Calculated properties

DD-PBE0 on HSE06 geometries run on aluminum nitride, lithium–oxygen defect pair (Li_Al–O_N), charge 0, spin 1/2, about Cs symmetry, nucleus: Li with 3 N at 1.92 to 2.35 Å and 1 O at 2.03 Å, part of the defect, 2.35 Å from the atom with the most spin (remark: the sign means little, as η is near 1) finished: e²qQ/h for ⁷Li = -0.34 MHz